Compound	Space group	Case	Method	Remark	Result
S substituting for Al at the Σ5 (310)[001] symmetric tilt grain boundary in θ-CuAl2	-	1.1 solutes per nm² of boundary	r2SCAN	may include another fault beside the boundary	shortest S-Al distance 2.37 Å; Bader charge of the S solute -1.78 e; expansion normal to the boundary, relative to the clean one 0.00 Å
ScAl	Pm-3m	S trapped at a vacancy of Al, S next to 1 Al and 4 Sc	r2SCAN	-	shortest S-Al distance 2.34 Å; shortest S-Sc distance 2.46 Å; distance of S from the nearest ideal Al site (a vacated one) 1.15 Å